DFT results

[HSE06@PBE] SnGeSi2O8 [Cmmm]: theoretical band gap = 4.5 eV